Computed values

An Au atom occupying a Ge lattice site in magnesium germanium phosphide (MgGeP2) (I-42d, no. 122) (1 in 8) was studied in hybrid DFT (HSE06) (remark: doubtful: it includes the strain energy of another functional's geometry), where its substitution energy E_sub equals 3.15 eV. Within SG4, an Ir atom occupying a Rh lattice site in Sr2Rh2Ga3 (C2/m, no. 12) (1 in 8) (remark: doubtful: it includes the strain energy of another functional's geometry) is found to have a substitution energy E_sub of 0.26 eV. A Ba atom occupying a K lattice site in KH3O2 (P2_1/c, no. 14) (1 in 8) was studied in DFT-PBEsol, where its substitution energy E_sub equals 0.69 eV. Within DFT (r2SCAN), Ag substituting for Sr in SrSc2Te4 (P21/m) (1 in 4) is found to have a substitution energy E_sub of 4.47 eV.